Calculated properties

ZnO (P63mc) with P on 2.78% of the Zn sites (1.2×10²¹ cm⁻³), periodic array of neutral dopants, at the undoped r2SCAN lattice, site symmetry m by r2SCAN meta-GGA (remark: not checked against measurements; another form is close in energy, and other methods may prefer it) → mean nearest-neighbor distance of P 1.987 Å, shortest nearest-neighbor distance of P 1.651 Å, longest nearest-neighbor distance of P 2.984 Å, displacement of P from the lattice site 0.09 Å, mean nearest-neighbor distance of the replaced atom in the undoped host 1.973 Å, mean linear lattice strain if the cell were freed 0.194 %
amorphous Ga-Zn-O with Ga:Zn = 5:1, O atom (bonded to 2 Ga and 1 Zn; 3.76 Å from the defect) at an O vacancy holding two H (charge +2; as one H on metal and a hydroxyl; the missing O was bonded to 3 Ga; nearest metals Ga at 1.8 Å, Ga at 2.0 Å, Ga at 2.2 Å, Ga at 3.1 Å and Zn at 3.6 Å) by r2SCAN meta-GGA (remark: such values missed their lab check; a learned potential made the glass; the sign means little, as η is near 1) → quadrupole coupling C_Q of ¹⁷O -5.34 MHz, field-gradient asymmetry η 0.99
amorphous Al3O3N, one N2 molecule by rev-vdW-DF2 on r2SCAN+rVV10 geometries (remark: not checked against measurements; a learned potential made the glass; for the intact gas, which may also react with the glass) → solution energy at the lowest site (from the free gas, negative if bound, median over 5 cells) 1.85 eV
hexagonal La2O3 (P-3m1), Y on La's site next to a vacancy of O, in its lowest form at each charge by HSE06 hybrid DFT (remark: the supercell may bias an open shell's anisotropy; its two charges lie on unlike sites or axes; not checked against measurements) → transition level above the valence band top at a hydrostatic volume change of -1.5% (+2/+1) 3.935 eV, transition level above the valence band top at a hydrostatic volume change of +1.5% (+2/+1) 3.937 eV, transition level above the valence band top at -2% biaxial strain in the (001) plane (+2/+1) 4.087 eV, transition level above the valence band top at +2% biaxial strain in the (001) plane (+2/+1) 3.762 eV, transition level above the valence band top at -1% strain under uniaxial stress along [100] in the most favourable orientation (+2/+1) 3.913 eV, transition level above the valence band top at +1% strain under uniaxial stress along [100] in the most favourable orientation (+2/+1) 3.905 eV
bare NiAl(110) surface, ordered monolayer of the amine C6H7N (R-NH2 → RNH2*, R = phenyl), 3.46 molecules/nm², 2 per cell by rev-vdW-DF2 (remark: not checked against measurements) → reaction energy per molecule (from the uncoated surface and the gas, negative if favourable) -0.98 eV, reaction energy per area (from the uncoated surface and the gas, negative if favourable) -3.4 eV/nm², work function of the uncoated surface 4.91 eV
SiH3N(CH3)2(ads) → SiH2N(CH3)2(ads) + H(ads) on Si-terminated tetragonal MoSi2(112), C6H6-precovered at 1.8 nm⁻², simulation cell of 1.65 nm² in the surface plane by RPBE//rev-vdW-DF2 (remark: the barrier may be too high, as the path starts above the reactants' lowest state; any barrier to entering the layer is left out) → energy of the transition state relative to the gas-phase reactant 0.91 eV
Zn at the Mo/β-Si3N4 coincidence phase boundary, (110) plane of Mo against (0001) plane of β-Si3N4, interfacial solute density of one atom per 1.05 nm², 15:2 surface cells in coincidence at 19.5°, Si3N4 side strained by 3.6% and 1.5% by r2SCAN meta-GGA (remark: not checked against measurements; an idealized interface, with no sites tried inside the Si3N4; the fracture surfaces are metastable) → free-surface segregation energy from a substitutional site in bulk Mo (negative if bound) (solute on the Mo fracture surface) -1.00 eV
amorphous Ga-Zn oxide (Ga:Zn = 1:1), Ga atom (bonded to 4 O; 2.81 Å from the defect) at interstitial H (charge -1; as a hydroxyl; nearest metals Zn at 2.4 Å, Zn at 2.5 Å, Ga at 2.6 Å, Ga at 2.8 Å and Zn at 3.0 Å) by LAK on r2SCAN geometries (remark: such values missed their lab check; a learned potential made the glass; metals trap two of the electrons; includes a lasting rearrangement of the glass) → quadrupole coupling C_Q of ⁷¹Ga 6.4 MHz
Si3H8* → SiH3SiH2* + SiH3* on Cp-precovered (1.9 nm⁻²) Ni/Si-terminated NiSi(111), simulation cell of 1.54 nm² in the surface plane by optB88-vdW//rev-vdW-DF2 (remark: not checked against measurements) → reaction energy (each species adsorbed separately) -1.54 eV
the reaction Ru(C2H5)Cp(CO)2* → Ru(C2H5)Cp(CO)* + CO* on Ru(0001) precovered with 7.5 CO per nm², 1.59 nm² cell by harmonic transition-state theory on optB88-vdW//rev-vdW-DF2 (remark: the same calculation in rev-vdW-DF2 missed its lab check on clean surfaces' barriers; may be too fast, as any rise to the separated fragments isn't counted) → log10 of the forward rate constant in s⁻¹ (200 °C) 9.2, log10 of the forward rate constant in s⁻¹ (300 °C) 9.9, log10 of the forward rate constant in s⁻¹ (400 °C) 10.4, log10 of the reaction probability per collision from the gas (300 °C, if the layer doesn't block it) 0.0
bare Rh(111) surface, surface Rh atom (bonded to 9 Rh, and to I of the adsorbate; 0.1 Å above the adsorbate-free surface's top heavy atom; one of 3 alike) beside reacted HI (split into I (on Rh) and H (on Rh)), θ = 1.01 nm⁻² by r2SCAN ΔSCF on r2SCAN+rVV10 geometries (remark: its lab check passed, but had no case like this; other products may be lower) → core-level Rh 3d5/2 binding energy (from the Fermi level, calibrated to one measured line) 306.88 eV, core-level Rh 3d5/2 binding-energy shift (relative to the substrate's own line) -0.34 eV, initial-state part of the Rh 3d5/2 shift (relative to the substrate's own line) -0.43 eV, final-state (screening) part of the Rh 3d5/2 shift (relative to the substrate's own line) 0.09 eV
theta-aluminium oxide, N dopant on an O site next to a H interstitial, charge -1, spin 1/2, on the O site with 3 Al at a mean 1.83 Å, about Cs symmetry, nucleus: H with 1 N at 1.09 Å, part of the defect and with the most spin by PBEsol on HSE06 geometries (remark: this charge is never the stable one) → isotropic ¹H hyperfine coupling a 15.4 MHz, axial ¹H hyperfine coupling b (A∥ = a + 2b) 25.7 MHz, net spin on the atom (in its Voronoi cell) 0.213 electrons
ZB indium(III) arsenide, Al interstitial, q = +3 by HSE06 hybrid DFT → distance from Al to As (the 4 nearest As) 2.54 Å, stretching force constant between Al and As (the 4 nearest As) 3.0 eV/Å², distance from Al to In (the 6 nearest In) 3.22 Å, stretching force constant between Al and In (the 6 nearest In) 1.7 eV/Å²
N replacing O near the interface of an amorphous SiO2 layer on amorphous InGaZnO4, site with 1 Ga and 2 In neighbors in amorphous InGaZnO4, 1.3 Å away from interface 1 by HSE06 hybrid DFT (remark: one site in one model; a metastable level; the glass itself may hold the carrier; includes a wider rearrangement of the stack; not converged with the cell's size; this method missed its lab check; includes rebonding) → vertical level above valence band of amorphous InGaZnO4 (charge +2 to +3) -0.10 eV, relaxation energy after the vertical transition (charge +2 to +3) 1.93 eV, mass-weighted displacement ΔQ between the charge states (+3/+2) 24.0 amu^½ Å
the third transition state in the aqueous cleavage of the Ge-Ge bond of GeH2(OH)-GeH3 (a cluster model of germanium) by OH⁻ with N(CH3)4⁺, 3 further explicit waters, etchant at 1 mol/L, its parts already together, associative path; at this point: H transfer by ωB97M-V/SMD//B3LYP-D4 → intrinsic atomic orbital charge on the central Ge 1.13 e, intrinsic atomic orbital charge on the leaving Ge -0.07 e
non-crystalline In2O3, In atom (bonded to 4 O at 2.04 to 2.12 Å) (the higher in coupling of 2 such), pristine, quenched model 7 by r2SCAN with semicore states (remark: such values missed their lab check, which had only other elements; a learned potential made the glass) → quadrupole coupling C_Q of ¹¹⁵In 288 MHz